{"formula": "film of CaAl4O7(100) (C2/c) on SrCaSn(100) (Pnma)", "xc": "r2SCAN+rVV10 with HSE06 band edges", "valence band step from SrCaSn to CaAl4O7 [eV]": -4.99, "conduction band step from SrCaSn to CaAl4O7 [eV]": 0.27}
{"formula": "film of CuInSe2(101) (I-42d) on ZnSnP2(101) (I-42d), lattice match 2", "xc": "HSE06", "remark": "this method missed its lab check", "valence band step from ZnSnP2 to CuInSe2 [eV]": -0.10, "conduction band step from ZnSnP2 to CuInSe2 [eV]": -1.09}
{"formula": "CuAlS2(101) (I-42d) with a ZrN(100) (Fm-3m) overlayer", "xc": "r2SCAN+rVV10", "remark": "this method failed a lab check: work of separation", "interfacial work of separation [J/m²]": 1.24}
{"formula": "interface between Sc5Si3 and ZnO(0001)", "xc": "r2SCAN with HSE06 band edges", "remark": "this method failed its lab check", "n-type Schottky barrier height [eV]": -0.14, "p-type Schottky barrier height [eV]": 2.64}
{"formula": "TiGa3 on Si(111)", "xc": "r2SCAN with HSE06 band edges", "remark": "this method failed its lab check", "n-type Schottky barrier height [eV]": 0.61, "p-type Schottky barrier height [eV]": 0.51}
{"formula": "Sc3In on AlGaN2(10-10)", "xc": "r²SCAN", "interfacial energy [J/m²]": -1.69}
{"formula": "a-AlO1.29N0.14/InP heterojunction", "xc": "r2SCAN with hybrid band edges", "remark": "a learned potential made the glass; this method failed its lab check", "conduction band step from InP to AlO1.29N0.14 [eV]": 2.608, "valence band step from AlO1.29N0.14 to InP [eV]": 2.542}
{"formula": "GaGeTe/ZrNCl heterobilayer", "xc": "HSE06 with r2SCAN's spin-orbit shift", "calculated bandgap of ZrNCl [eV]": 2.881, "calculated bandgap of GaGeTe [eV]": 1.585}
{"formula": "a-SiO2/largely crystalline HfO2 stack with a dipole layer of 75% Li/25% Al oxide", "xc": "r2SCAN with HSE06's opening", "remark": "a learned potential made the glass", "calculated slab band-gap energy [eV]": 4.957}
{"formula": "film of MgTe(10-10) (P6_3mc) on C(111) (Fd-3m)", "xc": "r2SCAN+rVV10 with HSE06 band edges", "valence band step from C to MgTe [eV]": 1.23, "conduction band step from C to MgTe [eV]": -0.96}
{"formula": "BN(111)B (F-43m) with a Ba2TiSi2O8(100) (P4bm) overlayer", "xc": "r2SCAN+rVV10", "interfacial work of separation [J/m²]": 2.67, "shortest distance across the interface [Å]": 1.38, "interfacial dipole shift [eV]": -2.80}
{"formula": "crystalline Ti3AlN4 gate on a-HfO2, interfacial oxygen 2 nm⁻²", "xc": "r²SCAN", "remark": "a learned potential made the glass; this method failed its lab check", "EWF [eV]": 4.145}
{"formula": "F-43m AlSb(110) on F-43m InAs(110), fit 2", "xc": "r2SCAN+rVV10", "interfacial work of separation [J/m²]": 0.87, "minimum film–substrate interatomic distance [Å]": 2.47, "potential step due to the interface dipole [eV]": 0.07}
{"formula": "HfN(100) (Fm-3m)/TaON(11-1) (P2_1/c)", "xc": "r2SCAN+rVV10 with HSE06 band edges", "remark": "this method failed a lab check: a barrier's change between two metals on one substrate", "n-type Schottky barrier height [eV]": 0.13, "p-type Schottky barrier height [eV]": 2.94}
{"formula": "ScRh3(111) (Pm-3m)/SnS2(0001) (P-3m1)", "xc": "r2SCAN+rVV10 with HSE06 band edges", "remark": "this method failed a lab check: a barrier's change between two metals on one substrate", "n-type Schottky barrier height [eV]": 0.42, "p-type Schottky barrier height [eV]": 1.86}
{"formula": "a-Ti0.7Al0.3O1.85/Si heterojunction", "xc": "dielectric-dependent PBE0", "remark": "a learned potential made the glass; this method failed its lab check", "calculated band gap of the dielectric [eV]": 5.291}
{"formula": "interface between VRh3 and N-terminated diamond(001)", "xc": "r2SCAN with HSE06 band edges", "remark": "this method failed its lab check", "n-type Schottky barrier height [eV]": 2.70, "p-type Schottky barrier height [eV]": 2.59}
{"formula": "TiAl(101)/YF3(001)", "xc": "r2SCAN+rVV10 with HSE06 band edges", "n-type Schottky barrier height [eV]": 3.34}
{"formula": "YNi3 on In2AsP(110)", "xc": "r²SCAN", "interfacial energy [J/m²]": -0.27}
{"formula": "interfacial Zr_Ti in the C49-TiSi2(010)/Si(001) contact", "case": "1.69×10¹⁴ per cm²", "xc": "r²SCAN", "remark": "the contact is strongly strained; an idealized interface; this method failed its lab check", "dopant segregation energy, C49-TiSi2 bulk to interface [eV]": -0.48}
{"formula": "film of Mg2SiO4(101) (Pnma) on CaH2(001) (Pnma)", "xc": "r2SCAN+rVV10 with HSE06 band edges", "valence band step from CaH2 to Mg2SiO4 [eV]": -1.57, "conduction band step from CaH2 to Mg2SiO4 [eV]": 1.08}
{"formula": "1L GaSe with a SiO2(101) (P4_12_12) overlayer", "xc": "r2SCAN+rVV10", "remark": "an idealized interface; this method failed its lab check", "inverse interface capacitance (electronic and ionic response) [m²/F]": -3.9, "EOT increase with ions allowed to relax [Å]": -1.3}
{"formula": "junction between β-(AlxIn1−x)2O3 (x = 0.75) and β-(InxGa1−x)2O3 (x = 0.125) grown on β-In0.25Ga1.75O3(010)", "xc": "a dielectric-dependent hybrid+SOC", "conduction band step from β-Al1.5In0.5O3 to β-In0.25Ga1.75O3 [eV]": -1.051, "calculated bandgap of β-Al1.5In0.5O3 [eV]": 5.966, "calculated bandgap of β-In0.25Ga1.75O3 [eV]": 4.747}
{"formula": "Au(111)/RuSi(110)", "xc": "r2SCAN+rVV10", "interfacial work of separation [J/m²]": 2.49, "interfacial work of adhesion (bounded above by 2γ of the metal) [J/m²]": 2.45, "contact angle θ [°]": 0, "equilibrium interface separation deq [Å]": 2.38}
{"formula": "interface between ErS and 4H-SiC(000-1)", "xc": "r2SCAN with HSE06 band edges", "remark": "this method failed its lab check; 4f levels left out", "n-type Schottky barrier height [eV]": 2.95, "p-type Schottky barrier height [eV]": 0.18}
{"formula": "Li2S(111) (Fm-3m) with a HfS2(0001) (P-3m1) overlayer", "xc": "r2SCAN+rVV10", "interfacial work of separation [J/m²]": 0.31, "shortest distance across the interface [Å]": 2.76, "interfacial dipole shift [eV]": 0.85}
{"formula": "interface between IrSi and Si(111)", "xc": "r2SCAN with HSE06 band edges", "remark": "this method failed its lab check", "n-type Schottky barrier height [eV]": 0.76, "p-type Schottky barrier height [eV]": 0.36, "experimental value": "IrSi on Si: Schottky barrier for electrons = 0.93 eV ((100) face, n-type), Schottky barrier for holes = 0.13 eV (p-type)"}
{"formula": "film of MgO(100) (Fm-3m) on CdS(100) (F-43m)", "xc": "r2SCAN+rVV10 with HSE06 band edges", "valence band step from CdS to MgO [eV]": -0.71, "conduction band step from CdS to MgO [eV]": 3.87}
{"formula": "amorphous Be0.6La0.4O1.2 on 4H-SiC", "xc": "r2SCAN with hybrid band edges", "remark": "a learned potential made the glass; this method failed a lab check: barrier for electrons", "conduction band step from 4H-SiC to Be0.6La0.4O1.2 [eV]": 1.025}
{"formula": "P-4m2 InGaP2(100) [zincblende (110)] on Fd-3m Ge(110)", "xc": "HSE06", "remark": "not checked against measurements", "valence band step from Ge to InGaP2 [eV]": -0.92, "conduction band step from Ge to InGaP2 [eV]": 0.16}
{"formula": "junction between β-(AlxGa1−x)2O3 (x = 0.125) and β-Al0.25In0.25Ga1.5O3 grown on β-Al0.25In0.25Ga1.5O3(010)", "xc": "a dielectric-dependent hybrid+SOC", "conduction band step from β-Al0.25Ga1.75O3 to β-Al0.25In0.25Ga1.5O3 [eV]": -0.208, "calculated bandgap of β-Al0.25Ga1.75O3 [eV]": 5.118, "calculated bandgap of β-Al0.25In0.25Ga1.5O3 [eV]": 4.944}
{"formula": "film of ZnGeP2(110) (I-42d) on AgAlS2(110) (I-42d)", "xc": "HSE06", "remark": "this method missed its lab check", "valence band step from AgAlS2 to ZnGeP2 [eV]": 0.96, "conduction band step from AgAlS2 to ZnGeP2 [eV]": -0.36}